Computed values

- GaInO<sub>3</sub> (space group R-3), (0001) surface plane: r²SCAN surface energy per unit area 1.23 J m-2
- orthorhombic SnPd, (001) surface plane: r²SCAN surface energy per unit area 1.04 J m-2